DFT results

| Compound | Space group | Functional | Result |
|---|---|---|---|
| K3Li2RhF9 | P-3m1, #164 | HSE06 | computed direct band gap 2.22 eV |
| K4HgP2 | R-3m, #166 | r2SCAN+rVV10 | principal EFG component V_zz at the P site 5.67 ×10²¹ V/m²; asymmetry parameter of the electric field gradient at P 0.00 |
| SnGeO3 | C2/c, #15 | r²SCAN | m_e* 0.40 m_0 |
| Ba2Y2Ge4O13 | C2/c, #15 | r2SCAN shifted to the HSE06 gap | RI at 589 nm (vibration direction 29° from a) 1.80; index of refraction at 589 nm for light polarized 14° from the c-axis 1.82; refractive index n_b at 589 nm 1.84 |
| Y3PdCu2Al3 | P-62m | r²SCAN | bulk modulus B_0 90 GPa |
| CaScMgIn | F-43m, #216 | r²SCAN | bare conduction-electron plasma energy E_p 2.71 eV; lowest plasmon frequency 11.50 eV; −ε_1/ε_2 at 633 nm 0.23; solar absorptivity of the opaque material 44 %; visible transmittance T_vis at a film thickness of 10 nm 33 %; mean imaginary dielectric constant ε₂ due to interband transitions at wavelengths of 800 to 2500 nm 38 |
| Rb2KCdBr5 | I4/mcm, #140 | r2SCAN+rVV10 | computed bandgap energy 3.40 eV |
| Li3Cd2RuO6 | C2/m, #12 | r2SCAN shifted to the HSE06 gap | n(589 nm, E ⊥ ab) 2.24; RI at 589 nm (vibration direction 35° from a) 2.50; principal refractive index at 589 nm (35° from b) 2.57 |